Relaxed structures from a DFT study of S on Ge's site at the 30° Shockley partial in Ge (Fd-3m)

They can include metastable forms and reference structures, such as a clean host or a free molecule. Learned potentials proposed many of the starting structures, and made any amorphous part.

The defect in the dipole's cell (Ge575S, charge -1, net moment 0.1 μB), relaxed in r2SCAN:
576
Lattice="21.4749 -19.7064 0.976 20.3655 19.7064 -0.8394 0 0 16.0607" pbc="T T T"
Ge 12.512 9.43 -0.339
Ge 28.772 10.244 -0.275
Ge 17.223 6.148 -0.16
Ge 26.489 6.965 -0.172
Ge 26.469 9.413 -0.189
Ge 14.845 10.262 -0.229
Ge 14.866 12.741 -0.224
Ge 17.279 3.689 -0.084
Ge 24.238 3.686 -0.058
Ge 24.184 6.14 -0.123
Ge 19.545 6.961 -0.127
Ge 19.524 9.42 -0.149
Ge 21.845 10.235 -0.141
Ge 21.854 12.693 -0.119
Ge 17.213 13.531 -0.139
Ge 24.17 13.512 -0.143
Ge 17.268 15.993 -0.073
Ge 24.208 15.969 -0.08
Ge 21.937 2.86 -0.038
Ge 19.612 16.813 -0.039
Ge 19.747 -0.416 0.095
Ge 15.202 0.406 0.082
Ge 22.046 0.405 0.077
Ge 19.886 -2.872 0.198
Ge 12.938 -0.431 0.162
Ge 12.971 -2.902 0.292
Ge 26.872 -2.864 0.285
Ge 29.328 -6.942 0.429
Ge 10.747 -6.306 0.462
Ge 31.661 -6.081 0.53
Ge 10.742 -3.899 0.461
Ge 31.675 -3.584 0.485
Ge 8.411 -7.03 0.585
Ge 6.145 -2.899 0.701
Ge 34.04 -2.803 0.86
Ge 6.21 -0.414 0.872
Ge 3.956 0.428 0.963
Ge 41.266 -0.419 1.071
Ge 38.967 0.42 1.108
Ge 34.254 -0.344 1.245
Ge 4.234 2.886 1.189
Ge 6.601 3.687 1.272
Ge 6.648 6.155 1.364
Ge 34.559 3.768 1.485
Ge 34.579 6.204 1.538
Ge 8.996 6.943 1.579
Ge 11.344 10.276 1.641
Ge 13.71 6.14 1.75
Ge 29.938 7.035 1.718
Ge 29.935 9.466 1.718
Ge 9.603 -0.654 1.795
Ge 11.437 2.81 1.756
Ge 32.254 3.007 1.753
Ge 13.754 3.673 1.841
Ge 27.652 6.167 1.833
Ge 16.037 6.969 1.827
Ge 16.025 9.436 1.794
Ge 25.313 10.228 1.829
Ge 25.314 12.677 1.847
Ge 27.687 3.717 1.907
Ge 20.711 6.139 1.893
Ge 23.024 6.956 1.887
Ge 23.001 9.411 1.865
Ge 18.356 10.244 1.852
Ge 18.372 12.706 1.872
Ge 20.7 13.521 1.895
Ge 23.076 16.807 1.948
Ge 18.457 2.865 1.95
Ge 25.4 2.872 1.959
Ge 20.769 3.682 1.96
Ge 20.752 15.98 1.961
Ge 16.29 -0.419 2.143
Ge 23.221 -0.418 2.095
Ge 30.077 -0.389 2.069
Ge 11.752 0.383 2.143
Ge 18.59 0.41 2.104
Ge 25.504 0.417 2.082
Ge 18.761 -16.82 2.175
Ge 21.084 -15.989 2.156
Ge 21.134 -13.53 2.238
Ge 21.063 -3.692 2.216
Ge 16.421 -2.876 2.231
Ge 23.373 -2.872 2.225
Ge 16.521 -12.69 2.301
Ge 23.46 -12.71 2.257
Ge 16.522 -10.24 2.33
Ge 23.477 -10.248 2.292
Ge 18.833 -9.421 2.29
Ge 25.806 -9.433 2.343
Ge 18.809 -6.967 2.281
Ge 25.794 -6.969 2.325
Ge 14.172 -6.167 2.35
Ge 21.121 -6.148 2.271
Ge 14.129 -3.713 2.297
Ge 28.077 -3.679 2.33
Ge 32.241 0.639 2.338
Ge 28.122 -6.144 2.408
Ge 9.583 -3.012 2.435
Ge 30.395 -2.818 2.414
Ge 30.492 -10.276 2.509
Ge 11.894 -9.463 2.459
Ge 11.882 -7.024 2.482
Ge 32.842 -6.944 2.57
Ge 7.258 -6.224 2.616
Ge 7.28 -3.784 2.655
Ge 35.191 -6.153 2.764
Ge 35.242 -3.687 2.838
Ge 7.579 0.374 2.797
Ge 37.61 -2.889 2.929
Ge 2.83 -0.425 2.954
Ge 0.545 0.419 2.999
Ge 37.892 -0.43 3.128
Ge 35.636 0.408 3.182
Ge 7.801 2.824 3.261
Ge 35.7 2.885 3.431
Ge 10.174 6.081 3.623
Ge 33.428 7.013 3.568
Ge 10.171 3.584 3.69
Ge 31.101 3.884 3.73
Ge 31.092 6.29 3.718
Ge 12.508 6.942 3.729
Ge 12.514 9.427 3.678
Ge 26.474 9.423 3.831
Ge 14.852 10.243 3.794
Ge 28.785 10.24 3.758
Ge 14.877 12.711 3.807
Ge 14.949 2.857 3.894
Ge 28.869 2.895 3.895
Ge 17.269 3.686 3.935
Ge 17.213 6.149 3.857
Ge 24.193 6.143 3.897
Ge 19.537 6.961 3.89
Ge 26.498 6.973 3.85
Ge 19.521 9.421 3.865
Ge 21.843 10.238 3.874
Ge 21.857 12.697 3.894
Ge 17.216 13.521 3.885
Ge 24.177 13.515 3.87
Ge 24.225 15.974 3.929
Ge 21.945 2.865 3.982
Ge 24.246 3.688 3.965
Ge 17.277 15.982 3.959
Ge 19.613 16.809 3.986
Ge 19.787 -0.412 4.11
Ge 26.643 -0.411 4.115
Ge 15.076 0.404 4.132
Ge 22.082 0.41 4.101
Ge 28.909 0.426 4.053
Ge 22.22 -16.818 4.153
Ge 17.635 -15.979 4.209
Ge 24.559 -15.989 4.181
Ge 17.592 -3.696 4.239
Ge 19.894 -2.869 4.214
Ge 12.769 -0.457 4.241
Ge 17.67 -13.523 4.286
Ge 24.618 -13.527 4.267
Ge 19.985 -12.702 4.257
Ge 26.957 -12.715 4.337
Ge 19.992 -10.244 4.293
Ge 15.366 -9.423 4.35
Ge 22.311 -9.426 4.297
Ge 15.344 -6.974 4.345
Ge 22.291 -6.968 4.287
Ge 24.612 -6.153 4.317
Ge 17.649 -6.15 4.291
Ge 24.557 -3.695 4.254
Ge 12.972 -2.904 4.315
Ge 26.871 -2.861 4.3
Ge 13.067 -10.264 4.434
Ge 26.984 -10.245 4.363
Ge 29.334 -6.946 4.44
Ge 29.323 -9.43 4.489
Ge 10.7 -6.175 4.488
Ge 31.671 -6.089 4.539
Ge 10.684 -3.712 4.494
Ge 31.689 -3.596 4.476
Ge 8.406 -7.021 4.613
Ge 6.187 -2.931 4.708
Ge 34.085 -2.854 4.846
Ge 6.401 -0.463 4.816
Ge 4.098 0.406 4.924
Ge 32.325 0.63 4.91
Ge 41.25 -0.425 5.135
Ge 34.478 -0.421 5.17
Ge 38.974 0.419 5.19
Ge 4.255 2.876 5.192
Ge 6.614 3.678 5.267
Ge 6.655 6.149 5.369
Ge 34.591 3.776 5.466
Ge 34.593 6.211 5.545
Ge 32.303 2.973 5.622
Ge 9.001 6.941 5.589
Ge 11.343 10.276 5.657
Ge 11.404 2.793 5.787
Ge 13.698 6.129 5.772
Ge 27.663 6.155 5.85
Ge 29.96 7 5.773
Ge 16.023 9.427 5.82
Ge 29.947 9.44 5.756
Ge 25.309 10.227 5.847
Ge 13.735 3.656 5.863
Ge 27.714 3.702 5.905
Ge 20.711 6.142 5.906
Ge 16.029 6.959 5.85
Ge 23.023 6.958 5.9
Ge 22.998 9.412 5.88
Ge 18.355 10.237 5.87
Ge 18.377 12.698 5.891
Ge 25.306 12.675 5.87
Ge 20.705 13.519 5.911
Ge 30.291 -0.358 5.963
Ge 18.46 2.868 5.963
Ge 25.42 2.867 5.977
Ge 20.769 3.686 5.973
Ge 20.763 15.978 5.977
Ge 23.089 16.809 5.959
Ge 16.323 -0.42 6.112
Ge 23.24 -0.416 6.136
Ge 18.611 0.413 6.093
Ge 25.538 0.413 6.129
Ge 18.76 -16.815 6.196
Ge 21.082 -15.983 6.178
Ge 21.065 -3.689 6.233
Ge 16.425 -2.877 6.239
Ge 23.376 -2.871 6.243
Ge 21.134 -13.524 6.257
Ge 16.532 -12.683 6.31
Ge 23.46 -12.701 6.276
Ge 16.526 -10.235 6.345
Ge 23.481 -10.24 6.308
Ge 18.837 -9.418 6.307
Ge 18.81 -6.964 6.301
Ge 25.807 -6.958 6.338
Ge 21.123 -6.146 6.289
Ge 14.134 -3.716 6.319
Ge 28.109 -3.659 6.335
Ge 11.577 0.358 6.266
Ge 11.896 -9.465 6.447
Ge 25.811 -9.424 6.359
Ge 11.885 -7.029 6.446
Ge 14.178 -6.17 6.359
Ge 28.139 -6.13 6.417
Ge 30.443 -2.798 6.408
Ge 30.493 -10.279 6.524
Ge 32.837 -6.944 6.59
Ge 7.248 -6.229 6.645
Ge 9.549 -3.002 6.585
Ge 7.255 -3.791 6.708
Ge 35.189 -6.167 6.783
Ge 35.243 -3.706 6.858
Ge 37.599 -2.888 6.949
Ge 2.908 -0.424 6.92
Ge 7.391 0.412 6.921
Ge 0.626 0.418 6.979
Ge 37.797 -0.42 7.177
Ge 35.522 0.46 7.227
Ge 9.529 -0.648 7.258
Ge 7.763 2.847 7.295
Ge 35.673 2.92 7.454
Ge 10.165 6.087 7.643
Ge 33.433 7.011 7.578
Ge 10.151 3.592 7.712
Ge 31.198 3.652 7.743
Ge 31.157 6.124 7.726
Ge 12.502 6.946 7.748
Ge 12.511 9.431 7.695
Ge 26.471 9.41 7.843
Ge 28.778 10.232 7.772
Ge 14.848 10.25 7.817
Ge 14.872 12.724 7.834
Ge 14.963 2.856 7.906
Ge 28.894 2.882 7.902
Ge 17.276 3.691 7.948
Ge 24.188 6.139 7.91
Ge 17.22 6.15 7.874
Ge 19.541 6.963 7.906
Ge 26.494 6.962 7.858
Ge 19.522 9.422 7.884
Ge 21.842 10.237 7.891
Ge 21.851 12.695 7.914
Ge 17.218 13.522 7.898
Ge 24.167 13.515 7.89
Ge 29.147 0.442 8.029
Ge 21.943 2.861 7.993
Ge 24.245 3.685 7.97
Ge 17.28 15.982 7.971
Ge 24.206 15.971 7.953
Ge 19.623 16.811 8
Ge 19.754 -0.415 8.132
Ge 26.817 -0.407 8.104
Ge 15.196 0.406 8.114
Ge 22.057 0.406 8.118
Ge 22.237 -16.817 8.162
Ge 17.626 -15.978 8.229
Ge 24.574 -15.989 8.186
Ge 19.889 -2.87 8.229
Ge 12.933 -0.432 8.194
Ge 17.666 -13.522 8.303
Ge 24.625 -13.527 8.276
Ge 19.983 -12.7 8.276
Ge 26.965 -12.721 8.347
Ge 19.995 -10.242 8.309
Ge 22.314 -9.423 8.313
Ge 22.299 -6.963 8.301
Ge 17.639 -6.149 8.308
Ge 24.622 -6.146 8.33
Ge 17.586 -3.693 8.256
Ge 24.573 -3.685 8.264
Ge 12.969 -2.904 8.324
Ge 26.896 -2.862 8.306
Ge 13.05 -10.25 8.449
Ge 26.987 -10.248 8.377
Ge 15.361 -9.431 8.366
Ge 15.334 -6.981 8.363
Ge 29.324 -9.428 8.502
Ge 29.332 -6.943 8.454
Ge 10.747 -6.307 8.495
Ge 10.74 -3.899 8.493
Ge 31.688 -3.581 8.494
Ge 8.414 -7.039 8.626
Ge 31.665 -6.077 8.557
Ge 6.143 -2.895 8.733
Ge 34.078 -2.837 8.845
Ge 6.205 -0.41 8.903
Ge 3.95 0.429 8.995
Ge 41.316 -0.425 9.114
Ge 34.333 -0.392 9.172
Ge 39.036 0.415 9.159
Ge 4.232 2.887 9.22
Ge 6.6 3.688 9.303
Ge 6.647 6.156 9.395
Ge 34.567 3.77 9.51
Ge 34.585 6.204 9.561
Ge 8.995 6.946 9.611
Ge 29.977 6.958 9.741
Ge 29.954 9.41 9.749
Ge 11.343 10.283 9.674
Ge 9.599 -0.653 9.826
Ge 11.434 2.811 9.787
Ge 32.325 2.848 9.781
Ge 13.708 6.141 9.782
Ge 16.024 9.433 9.838
Ge 13.752 3.674 9.872
Ge 27.71 3.699 9.902
Ge 20.71 6.139 9.922
Ge 27.668 6.149 9.852
Ge 16.035 6.967 9.865
Ge 23.023 6.956 9.914
Ge 23 9.411 9.895
Ge 18.355 10.243 9.887
Ge 25.312 10.226 9.858
Ge 18.372 12.704 9.911
Ge 25.313 12.676 9.877
Ge 20.7 13.52 9.931
Ge 18.457 2.864 9.979
Ge 25.421 2.863 9.976
Ge 20.769 3.682 9.987
Ge 20.754 15.979 10.001
Ge 23.077 16.808 9.984
Ge 23.276 -0.417 10.114
Ge 30.271 -0.36 10.129
Ge 18.585 0.409 10.132
Ge 25.587 0.408 10.085
Ge 18.771 -16.819 10.205
Ge 21.09 -15.987 10.187
Ge 21.07 -3.689 10.245
Ge 16.286 -0.421 10.173
Ge 11.747 0.384 10.174
Ge 21.137 -13.528 10.27
Ge 16.527 -12.691 10.331
Ge 23.463 -12.708 10.289
Ge 23.48 -10.246 10.323
Ge 18.836 -9.42 10.32
Ge 18.813 -6.965 10.311
Ge 21.126 -6.145 10.3
Ge 14.127 -3.717 10.328
Ge 28.096 -3.676 10.348
Ge 16.419 -2.878 10.261
Ge 23.384 -2.871 10.251
Ge 16.525 -10.242 10.361
Ge 25.809 -9.43 10.373
Ge 25.8 -6.966 10.353
Ge 14.171 -6.172 10.381
Ge 28.128 -6.142 10.434
Ge 30.413 -2.81 10.432
Ge 30.491 -10.273 10.541
Ge 11.895 -9.471 10.491
Ge 11.88 -7.03 10.514
Ge 9.582 -3.011 10.466
Ge 32.836 -6.933 10.605
Ge 7.255 -6.221 10.645
Ge 32.525 0.507 10.552
Ge 7.278 -3.781 10.686
Ge 35.181 -6.129 10.808
Ge 7.576 0.376 10.829
Ge 35.219 -3.652 10.876
Ge 37.608 -2.889 10.964
Ge 2.838 -0.426 10.997
Ge 0.555 0.417 11.049
Ge 35.696 0.412 11.113
Ge 37.943 -0.44 11.172
Ge 7.8 2.826 11.292
Ge 35.716 2.875 11.436
Ge 33.425 6.989 11.595
Ge 10.17 3.586 11.721
Ge 31.115 3.749 11.726
Ge 10.174 6.083 11.654
Ge 12.511 9.432 11.71
Ge 31.116 6.192 11.763
Ge 12.507 6.945 11.761
Ge 28.788 10.23 11.769
Ge 14.845 10.257 11.831
Ge 14.865 12.734 11.847
Ge 14.948 2.856 11.924
Ge 28.845 2.899 11.923
Ge 17.214 6.144 11.889
Ge 24.196 6.139 11.919
Ge 19.538 6.959 11.92
Ge 26.503 6.964 11.866
Ge 19.522 9.419 11.897
Ge 26.477 9.415 11.854
Ge 21.843 10.237 11.904
Ge 21.859 12.696 11.926
Ge 17.21 13.525 11.92
Ge 24.178 13.515 11.901
Ge 28.979 0.451 12.039
Ge 21.949 2.861 12.003
Ge 17.27 3.683 11.964
Ge 24.252 3.683 11.978
Ge 17.265 15.985 11.997
Ge 24.227 15.974 11.962
Ge 19.605 16.809 12.022
Ge 19.794 -0.416 12.127
Ge 26.702 -0.414 12.146
Ge 22.092 0.406 12.107
Ge 22.221 -16.818 12.187
Ge 17.645 -15.979 12.243
Ge 24.559 -15.988 12.214
Ge 19.894 -2.872 12.24
Ge 15.073 0.402 12.16
Ge 17.67 -13.525 12.319
Ge 24.618 -13.527 12.299
Ge 19.985 -12.701 12.29
Ge 19.992 -10.244 12.324
Ge 22.312 -9.425 12.328
Ge 22.294 -6.966 12.317
Ge 17.646 -6.155 12.32
Ge 24.617 -6.15 12.347
Ge 17.591 -3.7 12.268
Ge 24.564 -3.691 12.282
Ge 12.971 -2.905 12.345
Ge 26.884 -2.864 12.32
Ge 12.767 -0.458 12.27
Ge 26.956 -12.715 12.369
Ge 26.982 -10.246 12.394
Ge 15.361 -9.436 12.38
Ge 15.342 -6.983 12.375
Ge 13.062 -10.282 12.466
Ge 29.318 -9.431 12.521
Ge 29.322 -6.949 12.471
Ge 10.699 -6.177 12.517
Ge 10.684 -3.714 12.524
Ge 31.644 -3.605 12.5
Ge 8.408 -7.028 12.633
Ge 31.652 -6.094 12.577
Ge 6.187 -2.927 12.738
Ge 33.975 -2.767 12.837
Ge 6.403 -0.46 12.851
Ge 34.118 -0.249 12.907
Ge 4.102 0.407 12.963
Ge 41.241 -0.426 13.182
Ge 38.961 0.42 13.244
Ge 4.255 2.877 13.225
Ge 6.615 3.679 13.299
Ge 6.656 6.15 13.4
Ge 34.573 3.693 13.508
Ge 34.557 6.157 13.574
Ge 9.001 6.943 13.621
Ge 11.343 10.281 13.689
Ge 11.405 2.793 13.817
Ge 32.216 2.989 13.774
Ge 13.699 6.128 13.801
Ge 29.952 7 13.776
Ge 16.023 9.427 13.847
Ge 29.942 9.44 13.768
Ge 13.736 3.656 13.892
Ge 27.691 3.707 13.936
Ge 20.713 6.139 13.933
Ge 27.655 6.158 13.876
Ge 16.03 6.959 13.879
Ge 23.025 6.955 13.924
Ge 23 9.409 13.907
Ge 18.355 10.238 13.9
Ge 25.311 10.223 13.871
Ge 18.377 12.699 13.921
Ge 25.308 12.672 13.897
Ge 20.705 13.519 13.941
Ge 18.462 2.864 13.99
Ge 25.403 2.866 14.002
Ge 20.772 3.682 13.998
Ge 20.762 15.978 14.007
Ge 23.089 16.808 13.989
Ge 16.324 -0.422 14.137
Ge 23.224 -0.421 14.146
Ge 30.098 -0.32 14.115
Ge 18.614 0.409 14.113
Ge 25.516 0.411 14.128
Ge 18.759 -16.815 14.234
Ge 21.082 -15.982 14.212
Ge 21.134 -13.523 14.289
Ge 16.506 -12.717 14.344
Ge 23.46 -12.699 14.307
Ge 23.482 -10.237 14.339
Ge 18.825 -9.433 14.337
Ge 18.803 -6.975 14.33
Ge 21.117 -6.153 14.318
Ge 14.134 -3.718 14.348
Ge 21.06 -3.696 14.262
Ge 16.425 -2.878 14.267
Ge 23.371 -2.876 14.269
Ge 11.58 0.359 14.296
S 32.172 0.704 14.309
Ge 16.511 -10.26 14.376
Ge 25.813 -9.419 14.391
Ge 25.808 -6.95 14.371
Ge 14.177 -6.172 14.387
Ge 28.103 -3.636 14.372
Ge 11.894 -9.47 14.475
Ge 11.885 -7.033 14.475
Ge 28.142 -6.117 14.453
Ge 30.45 -2.777 14.461
Ge 30.492 -10.276 14.555
Ge 32.831 -6.936 14.62
Ge 9.55 -3.001 14.614
Ge 7.249 -6.228 14.665
Ge 7.257 -3.791 14.733
Ge 35.162 -6.098 14.801
Ge 35.187 -3.603 14.872
Ge 37.57 -2.864 14.972
Ge 2.904 -0.425 14.956
Ge 0.619 0.418 15.019
Ge 7.396 0.412 14.952
Ge 37.673 -0.392 15.179
Ge 35.323 0.445 15.172
Ge 9.534 -0.648 15.289
Ge 7.765 2.847 15.325
Ge 35.659 2.882 15.508
Ge 33.423 7.003 15.612
Ge 10.153 3.592 15.743
Ge 10.166 6.087 15.673
Ge 31.102 3.774 15.82
Ge 31.11 6.216 15.772
Ge 12.503 6.945 15.776
Ge 14.965 2.855 15.935
Ge 28.833 2.907 15.957
Ge 28.938 0.457 16.116
Ge 22.237 -16.817 16.194
Ge 24.573 -15.989 16.218
Ge 26.669 -0.414 16.156
Ge 17.609 -15.989 16.263
Ge 17.655 -13.532 16.336
Ge 24.625 -13.527 16.307
Ge 19.973 -12.707 16.305
Ge 19.988 -10.249 16.339
Ge 22.308 -9.428 16.344
Ge 22.291 -6.97 16.332
Ge 17.637 -6.151 16.337
Ge 17.584 -3.695 16.285
Ge 24.555 -3.694 16.297
Ge 26.965 -12.721 16.378
Ge 26.986 -10.248 16.407
Ge 15.357 -9.433 16.396
Ge 15.332 -6.982 16.392
Ge 24.613 -6.152 16.362
Ge 13.049 -10.254 16.478
Ge 29.322 -9.428 16.534
